{"formula": "NbZrSi₂O₈", "sg": "P1", "xc": "rSCAN", "remark": "doubtful: it includes the strain energy of another functional's geometry", "formation energy per atom [eV per atom]": -2.94}
{"formula": "Ni₆PtMn", "sg": "P4/mmm", "xc": "revTPSS", "remark": "doubtful: it includes the strain energy of another functional's geometry", "formation energy per atom [eV per atom]": -0.07}